Computed values

amorphous HfO2 with 6.7 OH/nm², reaction O-[C6H11]* + Hf(NMe2)4 → O-Hf(NMe2)3* + [C6H11]NMe2 (Hf(NMe2)4 = tetrakis(dimethylamido)hafnium) at a full inhibitor layer of 3-hexyne (bound by hexyne + H* → C6H11*; 2.5 per nm²), 1.19 nm² supercell | r2SCAN+rVV10 (remark: an unconfirmed saddle; one patch of a glass that a learned potential made) | Bader atomic charge of the O atom taking part in the reaction, at the transition state -1.19 e | Bader atomic charge of the C atom taking part in the reaction, at the transition state 0.36 e | Bader atomic charge of the Hf atom taking part in the reaction, at the transition state 2.49 e | Bader atomic charge of the N atom taking part in the reaction, at the transition state -1.08 e
methylated amorphous SiO2 (a model of SiOCH), with 2.8 Si-CH3 and 1.4 OH per nm², carrying the product of O-H* + Ru(cymene)(chd) → O-Ru(cymene)(chd·H)*, reaction Ru(cymene)(chd·H)* + H2 → RuH(cymene)(chd·H)* + H* (with that H on an atom that held the fragment), 1.45 nm² cell | r2SCAN+rVV10 (remark: one patch of a glass that a learned potential made; the slab may have a lower form) | Bader atomic charge of the O atom taking part in the reaction, at the transition state -1.57 e | Bader atomic charge of the Ru atom taking part in the reaction, at the transition state 0.86 e